Task: estimate the r2SCAN+rVV10 result for the reaction O-AlMe(OiPr)* + H2O2 → O-Al(OMe)(OiPr)* + H2O (oxidant's insertion; following O-H* + AlMe2(OiPr) → O-AlMe(OiPr)* + CH4; the grafted Al is bonded to one O and one OH of the surface) on α-cristobalite SiO2(101) surface with 4.9 single silanol groups/nm² (1.63 nm² cell).
Answer: vacuum-aligned highest occupied eigenvalue of the initial slab -6.75 eV, lowest unoccupied orbital energy of the unreacted slab on the vacuum scale -1.47 eV, vacuum-referenced highest occupied level of the reacted slab once any volatile product has desorbed -6.45 eV and post-reaction slab LUMO (vs. vacuum, any volatile product removed) -1.47 eV

Q: What does r2SCAN+rVV10 give for the reaction N-ZrCl2(NH2)* + NH3 → N-ZrCl(NH2)2* + HCl (co-reactant's ligand exchange; following N-H* + ZrCl4 → N-ZrCl3* + HCl and then N-ZrCl3* + NH3 → N-ZrCl2(NH2)* + HCl; the grafted Zr is bonded to one N and three NH2 of the surface) on β-Si3N4(0001) with 6.0 NH2 and 6.0 NH per nm² (1.50 nm² cell)?
A: The vacuum-aligned highest occupied eigenvalue of the initial slab is -5.60 eV, the lowest unoccupied orbital energy of the unreacted slab on the vacuum scale is -2.11 eV, the vacuum-referenced highest occupied level of the reacted slab once any volatile product has desorbed is -5.23 eV and the post-reaction slab LUMO (vs. vacuum, any volatile product removed) is -1.27 eV.

Task: estimate the r2SCAN+rVV10 result for the reaction Ga(CH3)2* + H* → GaCH3* + CH4(g) (elimination from an adsorbed fragment; the group's CH3 leaves with the other site's H, and its Ga atom bonds to that site) at two bonded surface atoms (Si-Ga(CH3)2 and Si-H) on Si(110) slab with the remaining surface sites capped by H atoms (1.25 nm² cell) (remark: its k-points omit Γ, so the gap may be too wide).
Answer: vacuum-aligned highest occupied eigenvalue of the initial slab -5.12 eV, lowest unoccupied orbital energy of the unreacted slab on the vacuum scale -3.08 eV and vacuum-referenced highest occupied level of the reacted slab once any volatile product has desorbed -4.72 eV

Task: estimate the r2SCAN+rVV10 result for the etch step (*Ge)GeH3 → *GeH + GeH2(g) (GeH2 leaving; once the site has reacted with 2 H2) on H/Ge(110) at a coverage of one H on every top-layer Ge atom (1.36 nm² cell) (remark: its k-points omit Γ, so the gap may be too wide; may include the relief of strain in an etched pit).
Answer: vacuum-referenced energy of the slab's highest occupied state after reaction and desorption of any volatile product -5.01 eV and E_LUMO of the reacted slab (E_vac = 0, any gas product removed) -2.83 eV